Q: What does r2SCAN, harmonic give for ordered Co2BeGe0.5Si0.5 (P4/mmm)?
A: The min ω_opt(Γ) (r2SCAN, < 0 if imaginary) is 180 cm^-1, the max. phonon frequency at q = 0 (r2SCAN, without NAC) is 477 cm^-1, the lowest wavenumber of the cell-doubling phonons calculated with r2SCAN (negative if imaginary) is 121 cm^-1, the frequency of the most unstable phonon mode from r2SCAN (negative, or 0 if all modes are stable) is 0 cm^-1, the maximum phonon wavenumber at the r2SCAN level is 477 cm^-1 and the mode-averaged phonon frequency ω_avg from the r2SCAN meta-GGA is 297 cm^-1.

Q: What does r2SCAN+U give for V12Ir8Rh3AlO48 (C2/m)?
A: The magnetization M is 0.00 μB/atom.

Task: estimate the r2SCAN meta-GGA result for Lu3HfPt4Sn4 (I-42m) (remark: metallic, and in good metals electrons carry most of the heat).
Answer: Debye sound velocity 2.18 km/s, longitudinal sound velocity along the fastest direction 3.92 km/s, speed of the slowest acoustic mode in its slowest direction 1.90 km/s, Z_ac (polycrystalline) 46.3 MRayl and κ_min (Cahill, 300 K) 0.52 W/mK

Task: estimate the r2SCAN+U result for VMg3O4 (Pm-3m) (temperature: 300) (remark: without scattering by spins).
Answer: maximum directional κ_L at 300 K from the r2SCAN+U phonon Boltzmann transport equation 44.59 W/mK, average lattice thermal conductivity of the isotopically pure crystal at 300 K (BTE, r2SCAN+U) 46.85 W/mK, a-axis lattice thermal conductivity κ_lat at 300 K (r2SCAN+U, phonon BTE) 44.59 W/mK, lattice thermal conductivity along the b axis at 300 K (BTE, r2SCAN+U) 44.59 W/mK and r²SCAN+U Boltzmann transport lattice thermal conductivity κ_lat along [001] at 300 K 44.59 W/mK